Calculated properties

Compound	Symmetry	Functional	Intrinsic resistivity at 300 K [μΩ·cm]	measured
AlMg	P4/mmm	r2SCAN meta-GGA	4.6	AlMg (phase not stated): resistivity = 38 μΩ cm
Sr6RhPt	P-31c	r2SCAN meta-GGA	38.5	-